Computed values

Compound	Symmetry	Theory	Remark	Result
LaRh6SiAs3	P-6m2	r²SCAN	-	shear modulus 73.4 GPa; Young's modulus 196 GPa; Poisson ratio 0.33; density 9.78 g/cm³; hydrostatic bulk modulus 195 GPa; universal anisotropy index 0.14
AuSb5	C2/m	r2SCAN+rVV10	-	mean Bader charge (Au) -0.54 e; mean Bader charge (Sb) 0.11 e
V2CTe2	R-3m	r2SCAN+rVV10	-	absorption of a small sphere in water (400 to 700 nm) 11 μm²/μm³; absorption of a small sphere in water (700 to 1350 nm) 4.6 μm²/μm³
Na2PdRh2Se6	C2/m	r²SCAN	-	energy above hull 21 meV/atom; cohesive energy 3.63 eV/atom; density 5.63 g/cm³
W3Ni2N	P4132	r²SCAN	metallic, and in good metals electrons carry most of the heat	bulk over shear modulus 1.93; longitudinal sound speed 5.96 km/s; transverse sound speed 3.30 km/s; mean sound speed 3.68 km/s; Debye temperature 477 K; minimum lattice thermal conductivity 1.3 W/(m K)
Ba3CaZn8	P3m1	r²SCAN	-	mean Bader charge (Ba) 1.02 e; mean Bader charge (Ca) 1.30 e; mean Bader charge (Zn) -0.54 e
AgTaF6	C2/m	r2SCAN shifted to the HSE06 gap	-	refractive index at 589 nm (at 31° from a) 1.53; refractive index at 589 nm (along b) 1.55; refractive index at 589 nm (at 55° from c) 1.55
CuMgIn2Te4	I-42m	r2SCAN+rVV10	-	states at Fermi level with spin-orbit coupling 0.37 per eV per atom